Simulation summary

With mTASK, we obtain for GeS4Sc2 (C2/m) a mean electron mass of 0.62 m_e.
With DFT-r2SCAN, we obtain for Al4As6In3Sb (Cm) a mean electron mass of 0.08 m_e.
Calculations on C2O2RbS4Sc (P-1) with mBEEF (remark: doubtful) yield a mean electron mass of 1.12 m_e.
Calculations on Cs2Pb2Cl5Br (Amm2) with BEEF-vdW yield a mean electron mass of 0.35 m_e.
Calculations on CsIn2NaO2 (Cm) with r2SCAN+D3(BJ) yield a mean electron mass of 0.47 m_e.
Calculations on N5Nb2Ta (Cmc21) with AM05 yield a mean electron mass of 0.37 m_e.
With DFT-r2SCAN, we obtain for CaS2SeTeZn3 (Pmm2) a mean electron mass of 0.22 m_e.
With MS-PBEl, we obtain for Bi2ClInSe4 (C2/m) a mean electron mass of 0.21 m_e.